DFT results

- löllingite (As2Fe): HSE06 + spin-orbit coupling undoped carriers of each sign (900 K) 7e+16 per cm³
- C16H8Cl2Cu2N4O2 in P-1: r2SCAN + spin-orbit coupling (remark: The undoped crystal's own electrons and holes change the coefficient by 10 μV/K or more up to 10¹⁹ per cm³ at 300 K, up to 10²⁰ at 600 K and up to 10²¹ at 900 K, and the second set's often at heavier doping and lower temperature too. Those values hang on the gap, and on giving electrons and holes the same relaxation time. r2SCAN usually makes a gap too narrow. HSE06 gives these bands a gap of 0.80 eV; The holes are so heavy that they may hop rather than move in bands, which the calculation assumes) undoped carriers of each sign (300 K) 4.3e+18 per cm³, undoped carriers of each sign (600 K) 9.9e+19 per cm³, undoped carriers of each sign (900 K) 3.1e+20 per cm³
- Hg3S2Se in Cmc2_1: r2SCAN + spin-orbit coupling (remark: The undoped crystal's own electrons and holes change the coefficient by 10 μV/K or more up to 10¹⁹ per cm³ at 300 K, up to 10²⁰ at 600 K and up to 10²⁰ at 900 K, and the second set's often at heavier doping and lower temperature too. Those values, of which some even have their sign reversed, hang on the gap, and on giving electrons and holes the same relaxation time. r2SCAN can close a real gap. HSE06 gives these bands a gap of 0.23 eV) undoped carriers of each sign (300 K) 1.9e+18 per cm³, undoped carriers of each sign (600 K) 6.4e+18 per cm³, undoped carriers of each sign (900 K) 1.4e+19 per cm³
- Cu2GeS2Te2Zn in C2: HSE06 + spin-orbit coupling undoped carriers of each sign (600 K) 4.2e+15 per cm³, undoped carriers of each sign (900 K) 2.1e+17 per cm³
- K2P2Pd in Cmcm: HSE06 + spin-orbit coupling undoped carriers of each sign (900 K) 1.2e+16 per cm³
- AsBaNSr2 in P4/mmm: HSE06 + spin-orbit coupling undoped carriers of each sign (300 K) 3.4e+14 per cm³, undoped carriers of each sign (600 K) 1.5e+17 per cm³, undoped carriers of each sign (900 K) 1.8e+18 per cm³
- AsInSe3 in Cmc2_1: HSE06 + spin-orbit coupling undoped carriers of each sign (600 K) 5.9e+14 per cm³, undoped carriers of each sign (900 K) 6.1e+16 per cm³
- Bi2MgTe4 in R-3m: r2SCAN + spin-orbit coupling (remark: The undoped crystal's own electrons and holes change the coefficient by 10 μV/K or more up to 10¹⁹ per cm³ at 600 K and up to 10²⁰ at 900 K, and the second set's often at heavier doping and lower temperature too. Those values, of which some even have their sign reversed, hang on the gap, and on giving electrons and holes the same relaxation time. r2SCAN usually makes a gap too narrow. HSE06 gives these bands a gap of 0.32 eV) undoped carriers of each sign (300 K) 5.3e+16 per cm³, undoped carriers of each sign (600 K) 2.2e+18 per cm³, undoped carriers of each sign (900 K) 1.1e+19 per cm³
- PRuTa in Pnma: r2SCAN + spin-orbit coupling (remark: The undoped crystal's own electrons and holes change the coefficient by 10 μV/K or more up to 10²¹ per cm³ at 300 K, up to 10²¹ at 600 K and up to 10²¹ at 900 K, and the second set's often at heavier doping and lower temperature too. Those values, of which some even have their sign reversed, hang on the overlap, and on giving electrons and holes the same relaxation time. r2SCAN can close a real gap. HSE06 gives these bands no gap) undoped carriers of each sign (300 K) 9.1e+20 per cm³, undoped carriers of each sign (600 K) 1e+21 per cm³, undoped carriers of each sign (900 K) 1.2e+21 per cm³
- CdCu2SSe3Si in Cm: r2SCAN + spin-orbit coupling (remark: The undoped crystal's own electrons and holes change the coefficient by 10 μV/K or more up to 10¹⁸ per cm³ at 900 K, and the second set's often at heavier doping and lower temperature too. Those values hang on the gap, and on giving electrons and holes the same relaxation time. r2SCAN usually makes a gap too narrow. HSE06 gives these bands a gap of 1.64 eV) undoped carriers of each sign (600 K) 4.9e+15 per cm³, undoped carriers of each sign (900 K) 2e+17 per cm³
- In2Te5 in C2/m: HSE06 + spin-orbit coupling undoped carriers of each sign (600 K) 1.5e+15 per cm³, undoped carriers of each sign (900 K) 1.2e+17 per cm³
- AlAs8In7 in F-43m: HSE06 + spin-orbit coupling undoped carriers of each sign (600 K) 1.4e+16 per cm³, undoped carriers of each sign (900 K) 2.2e+17 per cm³